compound, symmetry, theory, result
Zn2MgSc2, P4/mbm, r2SCAN, closest Zn–Zn contact distance 2.65 Å; dNN(Sc–Zn) 2.80 Å; dNN(Mg–Zn) 2.91 Å
Sr2Cu4ZnSi3, P-4m2, r2SCAN, dNN(Cu–Si) 2.43 Å; dNN(Cu–Zn) 2.46 Å; dNN(Sr–Si) 3.20 Å